First-principles data

According to HISS + one-dimensional multiphonon theory with HSE06 coupling, O on C's site next to a vacancy of C in 4H-SiC (P63mc) (on the hexagonal site of C and the quasi-cubic site of C, net spin 1 μB at charge +1 and 0 μB at charge 0) (remark: other routes probably dominate; such values missed their lab check badly, and real capture can be far faster) has an electron capture cross-section σ$_{n}$ at 300 K via direct multiphonon emission, defect charge q = +1 before capture of 2.5e-19 cm².